Calculated properties

Within r²SCAN, gamma′-Fe4C (space group Pm-3m) (spins ferromagnetic) is found to have an electronic DOS in a window of about ±0.4 eV centered on the Fermi energy of 0.731 states/eV per atom, a spin polarisation near the Fermi level of -57.50 % and a maximum atom-resolved spin moment of 3.134 μ_B.
Within r²SCAN, trigonal InAlSb2 (space group P3m1, no. 156) is found to have a theoretical minimum direct energy gap of 0.927 eV.
SnMoSe4 (space group P3m1) (at 4 GPa) was studied in rev-vdW-DF2, where its average volume per atom equals 21.5 Å3/atom.
Ge2Bi2STe4 (space group Cm) was studied in PET-OMAD-S (machine-learned potential), where its average volume per atom equals 30.3 Å3/atom.